According to r2SCAN, amorphous Zr50Si37Ti13 oxide (remark: a learned potential made the glass) has a static relative permittivity of 13.4.
At the r2SCAN level, amorphous Sr37Al33Si30 oxide (remark: a learned potential made the glass) shows a static relative permittivity of 8.47.
At the r2SCAN level, amorphous La0.52Y0.33Sc0.15O1.5 (remark: a learned potential made the glass) shows a static relative permittivity of 22.7.
At the r2SCAN with HSE06's shift level, amorphous Ti0.86Ba0.08Zr0.06O1.92 (remark: a learned potential made the glass) shows a computed optical band gap (Tauc) of 4.06 eV and an index of refraction at 633 nm of 2.346.